Compound; Space group; System; Functional; Remark; Substitution energy E_sub [eV]
Mo2Ga2C; P63/mmc; germanium at the gallium position (Ge_Ga), 1 in 16; SOGGA; doubtful: it includes the strain energy of another functional's geometry; -0.06
WNi7; P-6m2; palladium at the nickel position (Pd_Ni) (site 3 of 3), 1 in 21; r²SCAN+rVV10; doubtful: a missing or small moment may come from starting with too little spin, or none; 0.25
Rb3KAu2Sb2; Pm; sodium at the rubidium position (Na_Rb) (site 1 of 3), 1 in 12; r²SCAN; -; 0.40
β-HgB4O7; -; silicon at the boron position (Si_B) (site 2 of 2), 1 in 16; BLYP; doubtful: it includes the strain energy of another functional's geometry; 0.20
CdZnS2; Cm; Ga substituting for Cd (site 1 of 2), 1 in 8; GGA-PBEsol; -; 0.98
BaMgF4; Cmc21; copper at the magnesium position (Cu_Mg), 1 in 4; HSE; -; 5.47
MgRh2Pt; P4/mmm; Pd substituting for Rh, 1 in 16; r²SCAN; -; -0.24
Zr3TiWSi3; P-6c2; Sc substituting for Zr, 1 in 12; HSE; -; -0.03
InAl2NAs2; Cm; silicon at the nitrogen position (Si_N), 1 in 6; GGA-PBEsol; -; 1.99
La2NiCuGe2; P-6m2; lutetium at the lanthanum position (Lu_La), 1 in 8; HSE; -; 0.29
Y4Rh3Pt; P4/mmm; palladium at the platinum position (Pd_Pt), 1 in 4; OFR2; doubtful: it includes the strain energy of another functional's geometry; 0.69
Ta4AuSiC2; P-6m2; cadmium at the gold position (Cd_Au), 1 in 4; r²SCAN; -; 0.55